When trigonal BaCrPO6 in P312, #149 is calculated with GGA-PBEsol, the elastic modulus C44 is 39.91 GPa, the largest atomic spin magnetic moment is 1.052 Bohr magnetons, the Poisson's ratio (Hill) is 0.323, the polycrystalline longitudinal sound velocity is 6.370 km/s, the isotropic aggregate VS is 3.256 km/s and the θD from the mean sound velocity is 466.8 K.
When monoclinic Ga4Al2P3As3 in Pm, #6 is calculated with PBEsol+D3(BJ) (remark: doubtful: it includes the strain energy of another functional's geometry), the formation enthalpy is -0.4 eV per atom.
When triclinic Li2SOH2 in P1, #1 (P1 ordering, 58% unlike pairs) is calculated with r²SCAN, the calculated energy band gap is 4.1 eV.
When Li4UO5 in I4/m is calculated with HSE, the calculated lowest direct bandgap is 4.200 eV.